DFT results

* Sc2Te3 (Fddd), (100) surface, 4.1 Å film: HSE surface energy 0.6 J/m2